First-principles data

Task: estimate the r2SCAN result for Sc3Cu4Ge4(015) [Immm, no. 71].
Answer: surface energy 1.48 J/m²

Task: estimate the the Boltzmann equation for a metal (r²SCAN, scaled by Ziman's formula, with PBEsol's spin-orbit correction) result for Nb5W3 [Im-3m, no. 229] (spin-orbit: if heavy).
Answer: phonon-limited resistivity at 77 K by Ziman's formula in r2SCAN, with any correction for spin-orbit coupling 1.38 μΩ cm